SevenNet-l3i5 (machine-learned potential) gives tetragonal Ba2PbSrO4 (P4/mmm, #123) (remark: doubtful: the cell and its end members may not have kept one structure) a mixing energy relative to Ba3SrO4 and Pb3SrO4 in the Pm-3m structure of 4.192 meV per atom.